Mn₃Dy₂Si₅ in P4/mnc was studied in r²SCAN (remark: 4f moments left out; the magnetic order is undecided), where its net spin moment equals 0.17 Bohr magnetons per atom.
NbCu₂O₄F in Pnnm was studied in r²SCAN, where its formation energy from the elements equals -1.83 eV per atom.
CoThSi in I4₁md was studied in r²SCAN, where its largest site-resolved magnetic moment equals 0.78 μB, its saturation magnetic polarisation Js equals 0.15 T, its magnitude of the spin polarisation P at the Fermi energy equals 1 % and its energetic preference for ferromagnetism over the lowest-lying alternative ordering equals 10.1 meV per magnetic atom.
LiCN in Cmcm was studied in r²SCAN, where its compression modulus equals 105 GPa.
Within r2SCAN+rVV10, Ti3Te7 in R-3m (remark: the magnetic order is undecided) is found to have a largest site-resolved magnetic moment of 0.10 μB, a saturation magnetic polarisation Js of 0.01 T, a magnitude of the spin polarisation P at the Fermi energy of 11 % and an energetic preference for ferromagnetism over the lowest-lying alternative ordering of 1 meV per magnetic atom.
Within r²SCAN, ScVGe in I4/mmm is found to have a formation energy from the elements of -0.70 eV per atom.
Within PBEsol+DMFT at 600 K, paramagnetic, V₂Ti₂Sr₃NaN₈ in P4mm (double counting: following, bands: pbesol, kelvin: 600) is found to have a band gap of the paramagnetic state from DMFT of 0.0 eV, an effective mass enhancement from dynamical mean-field theory of 1.74, a Sommerfeld coefficient γ per formula unit from DMFT of 12.7 mJ/(mol K²), a maximum persistent local moment μ_loc (one Cartesian component, paramagnetic DMFT) of 0.50 μB and a largest DMFT instantaneous local moment m_inst along the spin quantisation axis of 1.67 μB.
The (100) surface of TaNb4Fe4Ge4 in I4/m was studied in r²SCAN, where its surface energy equals 2.06 J m-2.
Within r²SCAN, ZnPd₂IrMn₂ in P4/mmm is found to have a formation energy from the elements of -0.41 eV per atom.
Gd4MgMnCr2O12 in P-1 was studied in GGA-PBEsol (remark: the magnetic order is undecided), where its largest site-resolved magnetic moment equals 6.75 μB, its saturation magnetic polarisation Js equals 1.34 T, its magnitude of the spin polarisation P at the Fermi energy equals 51 % and its energetic preference for ferromagnetism over the lowest-lying alternative ordering equals -41 meV per magnetic atom.
Within r²SCAN, ZnBaSb₂O₅ in I4̄c2 is found to have a V/N of 19.5 Å³/atom.
Ir₂AsO₅ in Pnma was studied in r2SCAN+rVV10, where its V/N equals 11.3 Å³/atom.
Within optB86b-vdW, SbBr3Cl4 in C2/m is found to have an interchain binding energy of 130 meV/Å and a single-chain energy per unit length above the bulk ground state of 174 meV/Å.
Within r²SCAN, the AlGaLa (0001) surface in P6̄m2 is found to have a surface energy of 1.32 J m-2.
Within r2SCAN+rVV10, SnZr₂S₆ in C2/m is found to have a formation energy from the elements of -1.33 eV per atom.
CuBa₄O₄ in Cm was studied in r²SCAN, where its formation energy from the elements equals -2.30 eV per atom.